Boltzmann equation in PET-MAD, on a structure that the potential relaxed and DFT didn't run on trigonal GaGeO3 in P-31m, #162, temperature: 300 finished: MLIP-BTE ⟨κ_lat⟩ at 300 K = 22.57 W m⁻¹ K⁻¹, lattice contribution to the thermal conductivity at 300 K, maximum over all directions (Boltzmann transport, machine-learnt potential) = 26.20 W m⁻¹ K⁻¹, MLIP-BTE phonon thermal conductivity at 300 K, minimised over all directions = 15.31 W m⁻¹ K⁻¹, ratio of largest to smallest principal lattice thermal conductivity at 300 K from the phonon Boltzmann equation with a machine-learnt potential = 1.71, isotopically pure mean κL at 300 K (MLIP, BTE) = 23.02 W m⁻¹ K⁻¹, mean relative phonon linewidth at 300 K (BTE, machine-learning potential) = 1.37 %